First-principles data

| crystal | symmetry | system | theory | average distance d_avg from Sr to the 6 nearest atoms [Å] |
|---|---|---|---|---|
| Ca₃Sr₃SeTeS₄ | P1 | 1 + 1 superlattice | HSE06 | 3.068 |